Computed values

PBEsol predicts that a neutral Sc-site vacancy (V_Sc) (next to 2 B, 2 Br and 2 Cl) in Sc4BBrCl4 (C2/m) (30-atom cell) has a density of states within about 0.4 eV of the Fermi level of 0.360 states/eV per atom.
r2SCAN predicts that a neutral N-site vacancy (V_N) (next to 6 Ti) in Ti4NbCN4 (I4/mmm) (50-atom cell) has a density of states within about 0.4 eV of the Fermi level of 0.407 states/eV per atom.
r2SCAN predicts that ScZrSi (scandium zirconium silicide) (P31m) has a density of states within about 0.4 eV of the Fermi level of 0.995 states/eV per atom.
PBEsol gives Bi incorporated on the W sublattice (Bi_W) in hP12-WB2 (P6_3/mmc) (1 in 16) a density of states within about 0.4 eV of the Fermi level of 0.281 states/eV per atom.
PBEsol gives V3CrRu4 intermetallic (Im-3m) a density of states within about 0.4 eV of the Fermi level of 1.293 states/eV per atom, a spin polarisation near the Fermi level of 27.37 %, a shear modulus (Hill average) of 102.0 GPa, a Young's modulus (Hill average) of 271.4 GPa, a highest zone-centre vibration of the computed cell of 270.0 cm⁻¹ and a largest spin moment on one atom of 2.360 μB.
LDA gives Ca3SnGe5P6 (Cm) a density of states within about 0.4 eV of the Fermi level of 0.119 states/eV per atom.
WC gives F substituting for N (next to 6 Hf) in Hf3ZrN2 (P-3m1) (1 in 12) a density of states within about 0.4 eV of the Fermi level of 0.645 states/eV per atom.
PBEsol predicts that neutral antisite Mg on the In sublattice (Mg_In) in Mg5In intermetallic (Cmmm) (36-atom cell) has a density of states within about 0.4 eV of the Fermi level of 0.453 states/eV per atom.